Computed values

HSE06 on r2SCAN geometries run on reduced-density amorphous InGaZnO₄ (ρ = 5.53 g cm⁻³), O vacancy holding one H (charge 0; as H on metal; the missing O was bonded to 2 In, 1 Ga and 1 Zn; nearest metals Zn at 1.6 Å, In at 2.1 Å, In at 2.7 Å, Ga at 3.2 Å and Zn at 3.5 Å) (remark: not checked against measurements; a learned potential made the glass; this form is never the stable one in HSE06) finished: standard deviation of the complete electron paramagnetic resonance line shape from hyperfine coupling to indium, gallium and hydrogen nuclei = 541.1 mT, rms EPR linewidth ΔB_rms (whole pattern, In, Ga and H hyperfine structure, top-contributing nucleus left out) = 29.8 mT, spin participation number divided by the number of atoms in the cell (N ≈ 170) = 0.031